Computed values

| crystal | space group | functional | remark | electron band mass [m_0] |
|---|---|---|---|---|
| InAl$_{4}$PAs$_{4}$ | Cm, monoclinic | PBEsol | doubtful | 0.33 |